DFT results

Task: estimate the r²SCAN+rVV10 result for La5Se4Sn [I4/m, #87].
Answer: theoretical bandgap energy 0.0 eV

Task: estimate the HSE06 result for Cl5CsLaNa [C2/c, #15].
Answer: theoretical bandgap energy 6.3 eV

Task: estimate the r2SCAN result for DyLiO2 [P21/c, #14] (remark: 4f levels left out).
Answer: theoretical bandgap energy 4.7 eV

Q: What does HSE06 give for BaH6Pt [R-3m, #166]?
A: The theoretical bandgap energy is 3.9 eV.

Task: estimate the r²SCAN+rVV10 result for GeRb4S4 [P42/nmc, #137].
Answer: theoretical bandgap energy 2.9 eV

Q: What does r2SCAN give for V2WCr [F-43m]?
A: The theoretical bandgap energy is 0.0 eV.

Q: What does r²SCAN+rVV10 give for Ag3S4Te [I-42m, #121]?
A: The theoretical bandgap energy is 0.0 eV.

Task: estimate the HSE06 result for HgI4K2Sn [C2/m, #12].
Answer: theoretical bandgap energy 2.6 eV

Task: estimate the r2SCAN result for Mg4AgAl [I422].
Answer: theoretical bandgap energy 0.0 eV

Task: estimate the GW (G0W0@r²SCAN) result for B2MnO6Zr [R-3, #148].
Answer: theoretical bandgap energy 5.4 eV

Q: What does HSE06 give for O6Sr3Tl2 [Pbam, #55]?
A: The theoretical bandgap energy is 1.8 eV.

Task: estimate the r2SCAN result for BaLiMoN3 [Cmcm, #63].
Answer: theoretical bandgap energy 0.8 eV